{"formula": "silanol-terminated SiO2 (α-cristobalite, (101) face) with 4.9 single ≡Si–OH sites per nm²", "case": "surface O atom (bonded to H and Si, and to Hf of the adsorbate; level with the adsorbate-free surface's top heavy atom) beside the adsorbed product of the step Hf-O-H* + SiH(NMe2)3 → Hf-O-SiH(NMe2)2* + HNMe2 (earlier: HfCl4 binds at O-H and loses Cl as HCl, then H2O replaces the grafted group's Cl with OH, releasing HCl (three times)), areal coverage of 0.61 per square nanometer", "xc": "r2SCAN+rVV10", "remark": "the product may have lower forms", "bond length O-H [Å]": 0.97, "bond length O-Si [Å]": 1.67, "bond length O-Hf (to the adsorbate) [Å]": 2.39}
{"formula": "hydroxyl-terminated α-Al2O3(0001) at a bridging OH coverage of 15.3 nm⁻²", "case": "surface O atom (bonded to H and 2 Al, and to Sn of the adsorbate; donating 2 H bonds to O; level with the adsorbate-free surface's top heavy atom) beside intact adsorbed SnF4, areal coverage of 0.73 per square nanometer", "xc": "r2SCAN+rVV10", "remark": "at best metastable, as a reacted form is lower; a bond of the surface opens", "bond length O-H [Å]": 0.99, "shortest bond length O-Al [Å]": 1.87, "longest bond length O-Al [Å]": 2.05, "bond length O-Sn (to the adsorbate) [Å]": 2.17, "shortest hydrogen-bond length from H to its acceptor (donated to O) [Å]": 1.92}
{"formula": "hydroxylated monoclinic HfO2(-111), with 2.3 terminal OH and 2.3 bridging OH per nm²", "case": "surface O atom (bonded to H and Hf, and to Hf of the adsorbate; 0.3 Å above the adsorbate-free surface's top heavy atom) beside the adsorbed product of the step O-HfI3* + H2O → O-HfI2(OH)* + HI (earlier: HfI4 binds at O-H and loses I as HI), coverage 0.76 per nm²", "xc": "r2SCAN+rVV10", "remark": "the product may have lower forms", "bond length O-H [Å]": 0.96, "bond length O-Hf [Å]": 2.23, "bond length O-Hf (to the adsorbate) [Å]": 2.09}